Simulation summary

## wurtzite AlN [P6_3mc, hexagonal], defect pair of Mg on the Al site and a missing Al atom (Mg(Al)–V(Al)), charge 0, spin 1, about Cs symmetry, nucleus: N with 3 Al at 1.89 to 1.90 Å, with the most spin
PBEsol on HSE06 geometries results
remark: the ground state is unsure; may be spin-contaminated
¹⁴N Fermi contact hyperfine constant: 9.90 MHz
axial part b of the ¹⁴N hyperfine interaction (A∥ = a_iso + 2b): 16.2 MHz
quadrupolar coupling constant C_Q for nitrogen-14: 4.88 MHz
site spin magnetisation (Voronoi-cell integration): 0.737 electrons